{"compound": "wurtzite gallium nitride", "space_group": "P63mc", "system": "Ga monovacancy adjacent to a Sc-for-Ga substitution, q = -3", "method": "r2SCAN", "remark": "such values missed their lab check", "initial-state N 1s binding-energy shift from the perfect crystal (one atom 1.4 Å from the defect's centre) [eV]": -2.92, "initial-state N 1s binding-energy shift from the perfect crystal (one atom 2.1 Å from the defect's centre) [eV]": -2.28, "initial-state N 1s binding-energy shift from the perfect crystal (mean over 2 atoms 2.7 Å from the defect's centre) [eV]": -1.60, "initial-state N 1s binding-energy shift from the perfect crystal (mean over 2 atoms 3.2 Å from the defect's centre) [eV]": -2.52, "initial-state N 1s binding-energy shift from the perfect crystal (one atom 3.5 Å from the defect's centre) [eV]": -1.39}
{"compound": "wurtzite AlN", "space_group": "P63mc", "system": "Sc on Al's site next to a vacancy of N, charge +1", "method": "r2SCAN", "remark": "such values missed their lab check", "initial-state N 1s binding-energy shift from the perfect crystal (mean over 2 atoms 2.5 Å from the defect's centre, the lower in value of 2 sorts there) [eV]": 0.32, "initial-state N 1s binding-energy shift from the perfect crystal (one atom 2.5 Å from the defect's centre, the higher in value of 2 sorts there) [eV]": 0.42, "initial-state N 1s binding-energy shift from the perfect crystal (one atom 2.8 Å from the defect's centre) [eV]": 1.06, "initial-state N 1s binding-energy shift from the perfect crystal (mean over 3 atoms 3.2 Å from the defect's centre, the lower in value of 2 sorts there) [eV]": 0.70, "initial-state N 1s binding-energy shift from the perfect crystal (one atom 3.2 Å from the defect's centre, the higher in value of 2 sorts there) [eV]": 0.74, "initial-state N 1s binding-energy shift from the perfect crystal (mean over 2 atoms 3.6 Å from the defect's centre) [eV]": 0.65}